Simulation summary

When Al2In3As4Sb [#8] is calculated with optB88-vdW (remark: doubtful: the gap is so narrow that the bands may be inverted), the electron band mass is 0.03 m₀.